Simulation summary

## ScMoV4 (F-43m)
optB88-vdW results
volume: 15 Å³ per atom

## Ba2Br5 (Ibam), -1.5% biaxial strain in the (001) plane
DFT (PBEsol) results
volume: 31 Å³ per atom

## Li2ScBiTe4 (P2/m)
DFT (PBEsol) results
volume: 27 Å³ per atom

## Mg5S3Se2 (Cm)
r2SCAN+D4 results
volume: 24 Å³ per atom

## Al5Cu3 (Amm2, no. 38)
EAM (force field) results
remark: doubtful: it relaxed to a cell whose proportions differ from the given one's by over 8%
volume: 15 Å³ per atom

## magnesium orthovanadate (R-3m, no. 166)
PET-OMAD-S+D3(BJ) (machine-learned potential) results
volume: 11 Å³ per atom

## In2YMgO (P4/mmm, no. 123)
DFT (PBEsol) results
volume: 21 Å³ per atom

## Pt2Au (C2/m, no. 12)
DFT (PBEsol) results
volume: 16 Å³ per atom